Task: estimate the LAK on r2SCAN geometries result for an O atom (bonded to 3 Ga at 1.87 to 1.92 Å) in Ga$_{2}$O$_{3}$ with an amorphous structure (defect-free quenched configuration #7) (remark: such values missed their lab check; a learned potential made the glass).
Answer: ¹⁷O quadrupole coupling constant (C_Q) 5.43 MHz